α-Al2O3 (R-3c), Tc on Al's site, charge +3, spin 1/2, about C1 symmetry, nucleus: Al with 6 O at 1.84 to 1.95 Å, 3.35 Å from the atom with the most spin / PBEsol on HSE06 geometries (remark: the sign means little, as η is near 1) / ²⁷Al C_Q -2.70 MHz
2H-AlN, ruthenium-on-aluminum substitution (Ru_{Al}), charge +2, spin 1/2, about Cs symmetry, nucleus: Al with 4 N at 1.86 to 1.96 Å, 3.18 Å from the atom with the most spin, mean of 2 alike / PBEsol on HSE06 geometries / ²⁷Al C_Q 8.11 MHz / ∫(ρ↑ − ρ↓) dV over the atom's Voronoi cell 0.010 electrons